DFT results

Within r²SCAN+rVV10, NpLi2NaI6 in R3 is found to have a hull distance of 34 meV per atom.